Compound	Space group	Case	Method	Remark	Result	experimental value
TiVSn2O8	Immm	-	DFT (PBEsol)	doubtful: the cell and its end members may not have kept one structure	mixing enthalpy with respect to Cmmm VSnO4 and Cmmm TiSnO4 5.965 meV atom⁻¹	-
strontium diiodide (SrI2)	R-3m, #166	-	HSE06+BSE	-	refractive index at 589 nm including excitonic effects 2.072	SrI2 (Pbca): refractive index = 2.05 (at 435 nm, Eu-doped)
YGe3	Cmcm	+2.4% biaxial strain in the (010) plane, other dimensions held	DFT (PBEsol)	without LO-TO splitting	top zone-centre optical mode 244 cm-1	-
Cs2CdS2	Ibam, #72	-	MACE-MPA-0 (machine-learned potential)	-	softest optical mode frequency at q = 0 (negative if unstable) 35.91 cm-1	-
BaIn4Ge2Si	P4/mmm	-	SevenNet-l3i5 (machine-learned potential)	-	atomic volume 27.1 Å³/atom	-
Mo2NbIr	P4_2/mmc, #131	-	DFT (PBEsol)	without LO-TO splitting	top zone-centre optical mode 339 cm-1	-
rubidium hexachlorozirconate (Rb2ZrCl6)	R-3, #148	+2.4% biaxial strain in the (11-20) plane	r2SCAN+D3(BJ)	-	computed lowest direct bandgap 3.955 eV	-
L12 Pt3In	Pm-3m	+0.8% biaxial strain in the (111) plane	HISS	-	computed E_gap 0.00 eV	unstrained Pt3In (Cu3Au type, Pm-3m): band gap = 0 eV (a metal, no gap)